We ran ωB97M-V//ωB97X-D3(BJ) on gaseous In(iPr-fmd)2 (name: bis(N,N'-diisopropylformamidinato)indium) and found that its weight of In-centered 5s orbitals in the rearranged anion's excess-electron orbital is 42 %, its weight of In-centered 5p orbitals in the rearranged anion's excess-electron orbital is 26 %, its weight of N-centered 2p orbitals in the rearranged anion's excess-electron orbital is 21 % and its RMS radius of the excess-electron orbital in the rearranged anion is 2.3 angstrom.